compound; symmetry; system; method; result
V5RuGe2; P-4m2; Pd substituting for Ru, 1 in 4; OFR2; DOS within ~0.4 eV of EF 0.660 states/eV per atom
PtPd2Cu; Cmcm; (010) surface, 7.7 Å film; PBEsol; surface energy 1.93 J m⁻²
In3Te (110) surface; P4/mmm, no. 123; film thickness 13.9 Å; HSE06; DOS within ~0.2 eV of EF 0.305 states/eV per atom
YTiIr2Al; I-4m2, no. 119; neutral V_Ir center, 25 atoms per supercell, pure elements as reference; r2SCAN; formation enthalpy 3.16 eV